Computed values

When PbRb₂I₂Br₂ in I4/mmm, #139 is calculated with r2SCAN+rVV10, the me* is 0.32 m₀.
When BiBO₃ in R3̄c, #167 is calculated with r²SCAN, the me* is 0.88 m₀.
We ran r²SCAN on Sr₆Sb₂O₁₁ in P1, #1 and found that its me* is 0.50 m₀.
When CrPSeS₃ in C2/m, #12 is calculated with r2SCAN+rVV10, the me* is 0.84 m₀.